Computed values

[GGA-PBEsol] Mg3Zn2O5 (Immm): V/N = 9.5 Å^3/atom
[GGA-PBEsol] BaSr2Mg2As4 (C2/m): V/N = 26.9 Å^3/atom